Computed values

With EAM (force field), we obtain for Ag<sub>5</sub>Al<sub>4</sub> (#139) an elastic-constant Debye temperature T<sub>D</sub> of 267.5 K.

With PBEsol, we obtain for VRhTe (#216) a ΔE<sub>f</sub> of -0.1 eV/atom.

With PBEsol, we obtain for Sc<sub>3</sub>CrN<sub>4</sub> (#13) (remark: not the ground state) a D(E) averaged from about 0.4 eV below to about 0.4 eV above E<sub>F</sub> of 0.234 states/eV per atom, a DOS spin polarization near E<sub>F</sub> of 58.22 % and a largest local magnetic moment (spin contribution) of 2.396 μB.

Calculations on InGaAlN<sub>3</sub> (#107) with PET-MAD-S 1.6 (machine-learned potential) yield an average volume per atom of 11 Å3/atom.